Computed values

CdPb2TeO6 [#15] by DFT-r2SCAN => net magnetization 0.00 Bohr magnetons per atom
strontium bismuth tantalate [#139] by DFT-HSE06 => net magnetization 0.00 Bohr magnetons per atom
Zn2Ge2AsP3 [#5] by DFT-r2SCAN => net magnetization 0.00 Bohr magnetons per atom
Y3MgC [Pm-3m] by DFT-r2SCAN => net magnetization 0.22 Bohr magnetons per atom
AgPS [#62] by DFT-r2SCAN => net magnetization 0.00 Bohr magnetons per atom
Pt2B [#194] by rev-vdW-DF2 => net magnetization 0.00 Bohr magnetons per atom
PtS [P42/mmc] by DFT-r2SCAN => net magnetization 0.00 Bohr magnetons per atom
wulfenite (lead molybdate) by DFT-r2SCAN => net magnetization 0.00 Bohr magnetons per atom
Sr2LuBiO6 [P21/c] by DFT-r2SCAN => net magnetization 0.00 Bohr magnetons per atom
potassium nitrite [#8] by rev-vdW-DF2 => net magnetization 0.00 Bohr magnetons per atom
ZnAlSbTe [R3m] by r²SCAN+rVV10 => net magnetization 0.00 Bohr magnetons per atom
YBeBi [Cmcm] by r²SCAN+rVV10 => net magnetization 0.00 Bohr magnetons per atom